DFT results

Within r2SCAN+rVV10, the band of the O-H stretch of OH bonded to Si (2 modes per cell) at the reacting site before the step O-H* + SiMe3(NMe2) → O-SiMe2(NMe2)* + CH4 on amorphous SiO2 with 4.1 OH per nm² (1.5 nm² cell) (remark: such values missed their lab check in r2SCAN+rVV10; one small patch, and a learned potential made the glass) is found to have an intensity-weighted mean harmonic frequency of 3843 cm-1, a ν_anh (Morse estimate) of 3657 cm-1 and a ν̃_harm with H replaced by ²H of 2799 cm-1.

Within DFT-PBEsol, the band of the umbrella of CH3 bonded to Si (one mode per cell) at the reacting site after the step SiH3CH3(g) → SiH2CH3* + H* (at neighbouring atoms of two dimers in one row (bare Ge and bare Ge)) on clean Si(001)-2×1 (2.4 nm² cell) (remark: the product may have lower forms) is found to have a vibrational frequency in the harmonic approximation of 1204 cm-1.